Calculated properties

Crystal	Symmetry	Method	θ_D from the mean sound velocity [K]
Au2GaGe2	Cmc21	r²SCAN	190.2